Simulation summary

[r²SCAN] Re impurity in the Σ5 (001) twist GB of bcc Mo, on the Mo site under the strongest compression, 1 solute/0.99 nm² (remark: this method missed its lab check): E_seg vs. substitutional solute in bulk Mo (E_seg < 0: segregation favored) = -0.30 eV